Calculated properties

Q: What does r²SCAN give for orthorhombic Bi3Rh3O11 (#31)?
A: The heat of formation is -1.0 eV/atom.

Q: What does HSE06, with r2SCAN's spin-orbit correction give for tetragonal Mg4HgZn3Te8 (#81) (wavelength: 355, thickness: 2000, diameter: 80, bias: 5, gap: HSE06, bands: semilocal)?
A: The calculated absorber energy bandgap (E_g) in the photodiode is 2.13 eV.

Q: What does harmonic phonons in HSE06 (as a correction to r2SCAN's) give for pyrite-type tin(IV) oxide?
A: The average phonon frequency (HSE06) is 387 cm^-1, the harmonic ZPVE at the HSE06 level is 72.1 meV/atom, the minimum HSE06 phonon frequency at q-points that double the primitive cell (imaginary shown as negative) is 105 cm^-1 and the phonon ω_max (HSE06) is 700 cm^-1.

Q: What does r²SCAN give for Li8ZrW6N12 (P-31m)?
A: The Debye average elastic wave velocity (v_m) is 4.30 km s⁻¹, the maximum speed of sound in any direction is 7.52 km s⁻¹, the minimum sound velocity over all directions is 3.52 km s⁻¹, the polycrystalline acoustic impedance is 58.8 MRayl and the Cahill minimum thermal conductivity κ_min at 300 K is 1.44 W m-1 K-1.